First-principles data

formula; space group; functional; cell volume per atom [Å³ per atom]
Ti5ZnN6; C2/m, No. 12; DFT-PBEsol; 9.4